{"compound": "interstitial N atom in the vicinity of the SiO₂/Si₃N₄ interface", "system": "1.3 Å into the amorphous Si3N4 from interface 1, bonded to 1 N + 1 Si at charge +1, bonded to 1 N + 2 Si at charge -1", "method": "HSE06", "remark": "one site in one model; this method missed its lab check; includes rebonding", "vertical CTL (0 → -1) referenced to the VBM of a-Si₃N₄ [eV]": 3.98, "reorganisation energy released in charge state -1 after vertical charge transition from 0 [eV]": 1.29, "vertical CTL (-1 → 0) referenced to the VBM of a-Si₃N₄ [eV]": 1.00, "reorganisation energy released in charge state 0 after vertical charge transition from -1 [eV]": 1.69, "mass-weighted structural difference between the equilibrium geometries in charge states 0 and -1 [amu^½ Å]": 3.3}